Computed values

Calculations on the reaction Si-CH3 + CH3OH → Si-OCH3 + CH4 of one molecule with one Si-CH3 bond in porous OSG (SiCOH) network of composition Si₂₇C₁₈O₄₅H₅₄ with three Si atoms for every two methyl groups (site selected for a low-lying product state, Si–C distance 1.85 Å, first shell of 3 O and 1 C for the attacked Si, 3 H and 1 Si for the leaving C, Si–C–neighbor angles 111°, 111°, 112°) with PBE0-D3(BJ) on r2SCAN+rVV10 geometries (remark: not checked against measurements; the glass is a bond-switching model) yield a reactant complex energy with respect to the isolated molecule and the empty glass of -0.42 eV.
With rev-vdW-DF2 on r2SCAN+rVV10 geometries, we obtain for the reaction Nb-O + NH3 → Nb-NH2 + H-O of one molecule with one Nb-O bond in amorphous Nb2O5 (at one 1.86 Å bond picked for a low product, with the attacked Nb bonded to 5 O, and the leaving O to 2 Nb at an angle of 110° to the bond) (remark: not checked against measurements; a learned potential made the glass; other bonds change too; the search is unsure in glasses with a metal; counted from a lower form of the glass) a reactant complex energy with respect to the isolated molecule and the empty glass of -0.74 eV.